Simulation summary

When B2GaLuO6 (R-3, rhombohedral) (under biaxial strain of -3% in the (0001) plane) is calculated with r²SCAN, the conduction-band effective mass is 0.58 m0.
When Ba2LaO6Ta (P2_1/c, monoclinic) (+4.5% [001]/[010] shear strain) is calculated with r²SCAN, the conduction-band effective mass is 0.83 m0.
We ran GGA-PBEsol on BBrO3Sn2 (P321, trigonal) (remark: doubtful) and found that its conduction-band effective mass is 0.89 m0.
We ran r²SCAN on monoclinic CaGe2O5 (under biaxial strain of +2.4% in the (100) plane) and found that its conduction-band effective mass is 0.33 m0.
We ran HSE on K2NiF4-type C2S (16 GPa) and found that its conduction-band effective mass is 0.56 m0.
When C5H10CdN4O4S2 (P2_12_12_1, orthorhombic) (4 GPa) is calculated with HSE06+D3(BJ), the conduction-band effective mass is 2.81 m0.
When Be2BiP3Si2 (C2, monoclinic) is calculated with GGA-PBEsol, the conduction-band effective mass is 0.22 m0.
We ran rVV10 on C6H12N2PdS4 (P-1) (at 1.5 GPa) (remark: doubtful) and found that its conduction-band effective mass is 4.90 m0.
When C4Cl2F6Te (C2/c, monoclinic) is calculated with SG4 (remark: doubtful), the conduction-band effective mass is 4.19 m0.
When ZnS (P63mc) is calculated with r²SCAN, the conduction-band effective mass is 0.19 m0. In experiments on ZnS (phase not stated), the electron mass is 0.28 m_e (at Γ).
We ran rev-vdW-DF2 on Zr2TiPtS8 (P2/m) (remark: doubtful: the gap is so narrow that the bands may be inverted) and found that its conduction-band effective mass is 1.31 m0.
We ran N12 on CH4N2Se (P2_12_12, orthorhombic) (3 GPa) and found that its conduction-band effective mass is 1.26 m0.
We ran TASK on Cl2OSe (Pca2_1, orthorhombic) and found that its conduction-band effective mass is 2.02 m0.
We ran r2SCAN+D3(BJ) on n-butane (C4H10) (under biaxial strain of -3.6% in the (001) plane) (remark: doubtful: two programs disagree under rVV10) and found that its conduction-band effective mass is 1.96 m0.
We ran PBEsol+U on Bi2O6Pb (P-31m, trigonal) and found that its conduction-band effective mass is 0.39 m0.
We ran GGA-PBEsol on AsLiSSe (Cm, monoclinic) (under biaxial strain of +1% in the (100) plane) and found that its conduction-band effective mass is 0.10 m0.
We ran vdW-DF3-opt1 on C14H9I (Pnma, orthorhombic) (remark: doubtful) and found that its conduction-band effective mass is 1.82 m0.
We ran r²SCAN on Cd2S3Se3Zn4 (P3m1, trigonal) and found that its conduction-band effective mass is 0.15 m0.
When HfO2 (hafnium dioxide) (Pbcn, orthorhombic) (uniaxial strain ε = -0.75% along [001]) is calculated with GGA-PBEsol, the conduction-band effective mass is 0.98 m0.
When Ba5Bi2OS (P4/mmm, tetragonal) is calculated with r²SCAN, the conduction-band effective mass is 0.26 m0.
We ran BEEF-vdW on AsB6P5 (Cm, monoclinic) (+2.25% [001]/[010] shear strain) and found that its conduction-band effective mass is 0.32 m0.
When ordered In0.25Al0.75As0.75P0.25 (Amm2, orthorhombic) is calculated with r²SCAN, the conduction-band effective mass is 0.33 m0.
We ran GGA-PBEsol on Al2SSe2 (I4_1md, tetragonal) (2 GPa) and found that its conduction-band effective mass is 0.36 m0.
When Be4FeSn (F-43m, cubic) is calculated with r²SCAN, the conduction-band effective mass is 0.18 m0.
We ran r2SCAN-L on chalcopyrite silver aluminium telluride (ε_biax = +3% in the (100) plane, all other strains zero) and found that its conduction-band effective mass is 0.13 m0.
When Bi3CsMg4 (P4/mmm, tetragonal) is calculated with LAK, the conduction-band effective mass is 0.07 m0.
When BiO6Sr2Ta (Amm2, orthorhombic) is calculated with GGA-PBEsol (remark: doubtful), the conduction-band effective mass is 1.60 m0.
When MgZn6Te7 (R3m) is calculated with MS0, the conduction-band effective mass is 0.11 m0.
When BiCsS2 (R3m, rhombohedral) (constrained to the RbBiS2 lattice) is calculated with HSE, the conduction-band effective mass is 0.24 m0.
When C23H12F3NO6Se4 (P-1, triclinic) is calculated with r2SCAN+D3(BJ) (remark: doubtful), the conduction-band effective mass is 6.07 m0.
When O3PbZn2 (Immm, orthorhombic) is calculated with GGA-PBEsol, the conduction-band effective mass is 0.92 m0.
When C4H6N4O3S2 (P-1, triclinic) (under biaxial strain of -1% in the (100) plane) is calculated with r2SCAN+D3(BJ) (remark: doubtful), the conduction-band effective mass is 3.20 m0.